Computed values

| Crystal | Symmetry | Case | Functional | Remark | Result |
|---|---|---|---|---|---|
| Al$_{2}$Co$_{9}$V | P4/mmm | Al$_\text{V}^{0}$ defect, 48 atoms per supercell | DFT (PBEsol) | doubtful: two programs disagree under PBEsol | net magnetic moment of the simulation cell (spin only) 35.69 μB |
| InZnZr$_{4}$(1 1 0) | C2/m | slab thickness = 7.2 Å | r2SCAN meta-GGA | - | E$_{vac}$ − E$_{F}$ 3.9 eV |
| AuTi$_{4}$C$_{2}$As | P$\bar{6}$m2 | - | OFR2 | - | density of states within about 0.4 eV of the Fermi energy 0.641 states/eV per atom |
| Al$_{12}$V(0 0 1) | Im$\bar{3}$ | slab thickness = 11.3 Å | DFT (PBEsol) | - | γ$_{surf}$ 1.2 J m⁻² |
| SnSr$_{2}$S$_{3}$(0 0 1) | C2/c | slab thickness = 11.9 Å | optB88-vdW | - | CBM depth below vacuum 1.8 eV |
| BiTe$_{2}$ | C2/m | 2D sheet, 1L nanosheet | r2SCAN+D3(BJ) | - | hole effective mass (harmonic mean over directions) 0.194 m_0 |
| ordered Sc$_{0.5}$In$_{0.5}$N | Pmc2$_{1}$ | - | r2SCAN meta-GGA | - | compression modulus 142 GPa |
| BiCuAuIn | P3m1 | - | PET-MAD-S 1.6 (machine-learned potential) | without LO-TO splitting | highest-frequency Γ mode without LO–TO splitting 187 cm⁻¹ |
| TaRhNiCu | I-4m2 | (100) surface, 7.6 Å film | HSE06 hybrid DFT | - | theoretical E$_{gap}$ 0.0 eV |
| ZnAlAsS | R3m | (11-20) surface, 5.9 Å film | HSE06 hybrid DFT | - | avg. NN distance r$_{NN}$ 2.321 Å; film thickness t from the outermost nuclear positions 4.491 Å; closest atom–atom distance 2.228 Å |
| CaC$_{2}$N$_{2}$S$_{2}$ | C2/c | Y$_\text{Ca}$ defect, 25% Y substitution | r2SCAN+D3(BJ)-ATM | doubtful | net magnetic moment of the simulation cell (spin only) 0.333 μB; largest atomic spin magnetic moment 0.060 μB |
| Ba2TiSnO6 | Fm-3m | F substituting for O, 1 in 24 | r2SCAN meta-GGA | - | lattice parameter a 8.161 Å; ⟨d$_{NN}$⟩ (dopant site, 2-fold coordination) 2.171 Å; per-atom volume change ΔV/V$_{0}$ 1.090 % |
| ordered Y$_{3}$GaSe$_{0.5}$S$_{5.5}$ | Cm | - | HSE06 hybrid DFT | - | D$_{calc}$ 3.981 g cm⁻³; avg. NN distance r$_{NN}$ 2.487 Å; lattice parameter a 13.31 Å; length of lattice vector b 10.69 Å; cell length c 6.477 Å; interaxial angle β in the conventional cell 90.17 ° |
| ordered Sn$_{0.25}$Si$_{0.25}$Ge$_{0.5}$(0 1 0) | Pmc2$_{1}$ | 21.3 Å thick hydrogen-passivated film | HSE06 hybrid DFT | - | theoretical E$_{gap}$ 0.7 eV |
| Al$_{4}$NbZr | F$\bar{4}$3m | Ti$_\text{Zr}$ defect, 1 in every 4 substituted | r2SCAN meta-GGA | - | density of states within about 0.4 eV of the Fermi energy 0.415 states/eV per atom |
| BiPdCa(1 0 0) | Pnma | slab thickness = 7.4 Å | r2SCAN meta-GGA | - | E$_{vac}$ − E$_{F}$ 3.9 eV |
| InTlNa$_{2}$S$_{4}$ | P2/m | Zn$_\text{Tl}$ defect, 1 in every 4 substituted | SG4 | - | theoretical max. energy gap near E$_{F}$ 0.833 eV; theoretical energy separation between the highest filled and lowest empty states 0.000 eV |
| AlAuLa(1 0 0) | Imm2 | slab thickness = 9.2 Å | HSE12s | - | theoretical E$_{gap}$ 0.0 eV |
| ZrS$_{2}$I$_{2}$ | - | Br$_\text{I}$ defect in a sheet, 1 in every 12 substituted | r2SCAN meta-GGA | - | valence band maximum below the vacuum level 6.4 eV |
| Sn$_{6}$Co$_{4}$Ca | - | (001)-oriented film, around 9 Å in thickness, indices relative to the ordered structure's axes | DFT (PBEsol) | - | E$_{vac}$ − E$_{F}$ 4.6 eV |
| AlFeLa$_{2}$O$_{6}$(1 0 0) | I4/m | slab thickness = 8.1 Å | r2SCAN+rVV10 | not the ground state | theoretical E$_{gap}$ 1.3 eV |
| Al$_{8}$CuCo$_{5}$Ni$_{2}$ | Amm2 | - | BEEF-vdW | doubtful: it includes the strain energy of another functional's geometry | mixing energy relative to NiCu$_{3}$Al$_{4}$ and NiCo$_{3}$Al$_{4}$ in the Cmmm structure -1.820 meV atom⁻¹ |
| CuHf$_{4}$P(1 0 1) | P4/mcc | slab thickness = 8.1 Å | HSE06 hybrid DFT | doubtful: it includes the strain energy of another functional's geometry | γ$_{surf}$ 1.9 J m⁻² |
| MgZnO2 | Pmc21 | (010) surface, 16.8 Å film | SCAN | - | CBM depth below vacuum 3.1 eV |
| GaScMg(10$\bar{1}$0) | P6$_{3}$/mmc | slab thickness = 16.4 Å | HSE12s | doubtful: it includes the strain energy of another functional's geometry | γ$_{surf}$ 1.7 J m⁻² |
| wurtzstannite HgCu$_{2}$GeS$_{4}$ | - | Si$_\text{Ge}$ defect, 1 in every 4 substituted | r2SCAN meta-GGA | - | lattice parameter a 7.681 Å; length of lattice vector b 6.520 Å; cell length c 6.303 Å; ⟨d$_{NN}$⟩ (dopant site, 4-fold coordination) 2.153 Å; per-atom volume change ΔV/V$_{0}$ -0.852 % |
| GaCo$_{2}$Nb | Fm$\bar{3}$m | Sn$_\text{Ga}$ defect, 1 in every 8 substituted | r2SCAN meta-GGA | - | density of states within about 0.4 eV of the Fermi energy 0.204 states/eV per atom; spin polarisation of the electronic states near the Fermi level 82.75 %; net magnetic moment of the simulation cell (spin only) 17 μB; largest atomic spin magnetic moment 1.225 μB |
| AuMgSr$_{2}$(1 1 0) | P4/mmm | slab thickness = 10.8 Å | r2SCAN+SOC | - | E$_{vac}$ − E$_{F}$ 2.6 eV |
| Ni$_{7}$Pt$_{2}$Fe$_{3}$ | P4/mmm | V$_\text{Ni}^{0}$ defect (next to 4 Fe, 6 Ni and 2 Pt), 48 atoms per supercell | r2SCAN meta-GGA | - | density of states within about 0.4 eV of the Fermi energy 0.588 states/eV per atom; spin polarisation of the electronic states near the Fermi level -56.28 %; net magnetic moment of the simulation cell (spin only) 62.52 μB; largest atomic spin magnetic moment 3.371 μB |
| PtPbF$_{6}$ | R$\bar{3}$m | - | DFT (PBEsol) | - | mean atomic volume 13 A^3/atom |
| Tl3TiOF5 | P1 | Zr substituting for Ti, 1 in 4 | HSE06 hybrid DFT | - | lattice parameter a 6.151 Å; length of lattice vector b 6.361 Å; cell length c 6.693 Å; ⟨d$_{NN}$⟩ (dopant site, 6-fold coordination) 2.042 Å; per-atom volume change ΔV/V$_{0}$ 2.188 % |
| GaPtV | I4mm | Vac$_\text{Ga}^{0}$ defect, pure-element reservoirs, 27-atom supercell | r2SCAN meta-GGA | - | defect formation enthalpy ΔH$_{f}$ 1.3 eV |